DFT results

1. Sc6CuIn2 in P-62m, no. 189: DFT-r2SCAN shear modulus 43.4 GPa, modulus of elasticity 108 GPa, Poisson's ratio ν 0.25, crystal density 4.62 g/cm^3, bulk modulus under hydrostatic loading 71.0 GPa, AU 0.14
2. CaIn2Te4 in Cccm, no. 66: r²SCAN+rVV10 formation energy relative to the convex hull 33 meV atom⁻¹, cohesive energy per atom 3.32 eV/atom, crystal density 5.46 g/cm^3, ΔHf (incl. SOC) -0.811 eV/atom
3. Na2LaPrS4 in P2/m, no. 10: r²SCAN+rVV10 (remark: 4f levels left out) formation energy relative to the convex hull 0.0 meV atom⁻¹, crystal density 3.80 g/cm^3
4. CaGeIrO6 in P-31c: DFT-HSE06 theoretical Eg 1.72 eV